Simulation summary

DSH gives MgSiO3 (space group Pbca, no. 61) a calculated smallest valence-to-conduction band gap at the same k-point of 8.794 eV. Experiment gives MgSiO3 (Pbca) a band gap of 8.8 eV (enstatite, 300 K, normal-incidence specular reflectance).
HSE predicts that LaPtNi3Pd (space group Imma) has a calculated energy band gap of 0.00 eV.
MACE-MPA-0 (machine-learned potential) predicts that NbIr2Ru (space group Cmcm, no. 63) has a G_VRH of 162.7 GPa, a VRH Young's modulus of 421.4 GPa, a Poisson's ratio (Voigt–Reuss–Hill average) of 0.295, a polycrystalline longitudinal sound velocity of 5.923 km/s, a transverse elastic wave velocity in the polycrystal of 3.192 km/s and a ΘD (elastic) of 429.8 K.
GGA-PBEsol gives BiMoN3 (space group Ama2, no. 40) an absorption edge at α = 10 μm⁻¹ of 1.296 eV, a reflectance at 589 nm of 41.78 %, an extinction coefficient at 589 nm of 1.370, a 193 nm refractive index of 1.817 and an extinction coefficient at 193 nm of 2.150.
HSE predicts that PbTiP2O8 (space group C2/m, no. 12) (lattice parameters set to CaTiP2O8 values) has a calculated smallest valence-to-conduction band gap at the same k-point of 3.858 eV.
MACE-MPA-0 (machine-learned potential) gives RuCoSi4 (space group R-3m, no. 166) a heat of formation of -0.37 eV atom⁻¹.
MACE-MPA-0 (machine-learned potential) gives SnPb4Se5 (space group R-3m, no. 166) a heat of formation of -0.55 eV atom⁻¹.
GGA-PBEsol predicts that VRhCoIr (space group Pmmm, no. 47) has an average volume per atom of 12.5 A^3/atom.
GGA-PBEsol predicts that MnGe2O5 (space group P-1, no. 2) (remark: not the ground state) has a max. atomic spin moment ms of 4.462 μ_B.
r²SCAN gives CaAg2 (space group Imma, no. 74) (biaxially strained by +1% in the (001) plane) a strain energy Es of 0.847 meV atom⁻¹ and an average in-plane normal stress (+ tensile, − compressive) of 0.597 GPa.
GGA-PBEsol predicts that La2RuTiO6 (space group P4/mmm, no. 123) (remark: without LO-TO splitting) has a highest phonon wavenumber at q = 0 (without LO–TO splitting) of 783 cm⁻¹.
GGA-PBEsol gives MgSnAs2O8 (space group C2/m, no. 12) an average electron effective mass of 0.36 m_0.